DFT results

* ScAgSSe in R3m: LAK hole conductivity effective mass (directional harmonic mean) 0.476 m_0
* Hg3Al3Sb3SO2 in Cm: r²SCAN+D3(BJ) (remark: doubtful) hole conductivity effective mass (directional harmonic mean) 0.342 m_0
* beryllium copper indium selenide BeCuInSe3 in Cm: MVS (remark: doubtful) hole conductivity effective mass (directional harmonic mean) 0.505 m_0
* scandium gallium aluminum nitride ScGa2AlN4 in P2/m: TM (remark: doubtful) hole conductivity effective mass (directional harmonic mean) 0.594 m_0
* sodium tin cadmium telluride Na2SnCd2Te4 in C2/m: GGA-PBEsol (remark: doubtful) hole conductivity effective mass (directional harmonic mean) 0.396 m_0
* CsKCd2SPo2 in Cm: mBJ (remark: doubtful) hole conductivity effective mass (directional harmonic mean) 0.575 m_0
* indium gallium vanadium oxide InGaV2O8 in C2/m: AM05 hole conductivity effective mass (directional harmonic mean) 1.899 m_0
* Tl2HfZrS4Cl2 in Pm: BEEF-vdW hole conductivity effective mass (directional harmonic mean) 1.357 m_0, ΔH_mix relative to TlHfS2Cl (P21/m) and TlZrS2Cl (P21/m) 0.247 meV atom⁻¹
* CsRbK2Zn2O4 in Amm2: r²SCAN+D3(BJ) (remark: doubtful) hole conductivity effective mass (directional harmonic mean) 1.611 m_0
* InB3N4 in Cm: MS1 (remark: doubtful) hole conductivity effective mass (directional harmonic mean) 0.702 m_0
* SnHfSi2O8 in C2/m: LDA hole conductivity effective mass (directional harmonic mean) 1.478 m_0
* CdSnSSe in R-3m: r²SCAN hole conductivity effective mass (directional harmonic mean) 0.425 m_0
* In2BaCl2Br2 in C2/m: rVV10 hole conductivity effective mass (directional harmonic mean) 1.155 m_0, Hill shear modulus 4.63 GPa, polycrystalline Young's modulus (Hill) 12.68 GPa, Poisson's ratio (Hill) 0.370, longitudinal sound velocity vl (polycrystalline) 2.397 km/s
* CsY2TlTe4 in P-6m2: r²SCAN hole conductivity effective mass (directional harmonic mean) 0.708 m_0
* BeLi2SiTe4 in I-4: r²SCAN hole conductivity effective mass (directional harmonic mean) 0.385 m_0
* actinium yttrium thallium telluride Ac2YTl3Te6 in C2/m: rVV10 hole conductivity effective mass (directional harmonic mean) 0.253 m_0
* Pt2Cl5F3 in Cm: r²SCAN (remark: doubtful) hole conductivity effective mass (directional harmonic mean) 2.280 m_0
* Y2InSbO7 in Ama2: GGA-PBEsol hole conductivity effective mass (directional harmonic mean) 2.136 m_0, Hill shear modulus 80.97 GPa, polycrystalline Young's modulus (Hill) 208.4 GPa, Poisson's ratio (Hill) 0.287, longitudinal sound velocity vl (polycrystalline) 6.599 km/s
* BeMgCd2Te3Se in Cm: GGA-PBEsol hole conductivity effective mass (directional harmonic mean) 0.308 m_0, Hill shear modulus 17.68 GPa, polycrystalline Young's modulus (Hill) 47.04 GPa, highest phonon frequency at q = 0 for the cell used in the calculation 418.1 cm-1, ΔH_mix relative to BeMgCd2Te4 (P-42m) and BeMgCd2Se4 (P-42m) 11.93 meV atom⁻¹, Poisson's ratio (Hill) 0.330
* B5N2P2As in Cm: BEEF-vdW (remark: doubtful) hole conductivity effective mass (directional harmonic mean) 0.354 m_0
* Be2Cd2Se3S in Cm: AK13 hole conductivity effective mass (directional harmonic mean) 0.594 m_0
* AgNaSn2Br6 in R3: r²SCAN hole conductivity effective mass (directional harmonic mean) 1.121 m_0
* strontium scandium tantalum oxide Sr2ScTaO6 in R-3: N12 hole conductivity effective mass (directional harmonic mean) 3.381 m_0
* Be2Zn3CdSe3STe2 in P1: GGA-PBEsol (remark: doubtful) hole conductivity effective mass (directional harmonic mean) 0.280 m_0
* GaAlBP3 in Imm2: r²SCAN hole conductivity effective mass (directional harmonic mean) 0.289 m_0
* ordered BeSe0.5Te0.5 in I-42d: PBEsol+D3(BJ) hole conductivity effective mass (directional harmonic mean) 0.399 m_0
* Pb6S3Se2Te in P3m1: TASK hole conductivity effective mass (directional harmonic mean) 0.511 m_0
* cadmium mercury zinc sulfide Cd2HgZnS4 in Pmm2: WC (remark: doubtful) hole conductivity effective mass (directional harmonic mean) 0.254 m_0
* CsTaOCl4 in C2: r²SCAN (remark: doubtful) hole conductivity effective mass (directional harmonic mean) 2.069 m_0
* NaLi2TaSSe3 in Cm: LDA (remark: doubtful) hole conductivity effective mass (directional harmonic mean) 2.244 m_0
* calcium aluminum indium oxide Ca2Al3InO8 in Pm: GGA-PBEsol (remark: doubtful) hole conductivity effective mass (directional harmonic mean) 1.397 m_0
* Lu2Ge2O7 in C2/m: r²SCAN (remark: doubtful) hole conductivity effective mass (directional harmonic mean) 2.744 m_0